Calculated properties

We ran r2SCAN+rVV10 on an O3≡Si• dangling bond near the SiO2/Si0.75Ge0.25(001) interface, with the Si0.75Ge0.25 pseudomorphically strained to Si (3.6 Å into the amorphous SiO2 from interface 2, total charge 0, reaction: Si-H + H2S → Si-SH + H2) (remark: one path at one site in one model; not checked against measurements) and found that its energy of the initial state with respect to a lone neutral passivated site and a free H2S molecule is -0.23 eV and its saddle-point energy measured from the neutral passivated site and a gas-phase H2S molecule at infinite separation is 1.47 eV.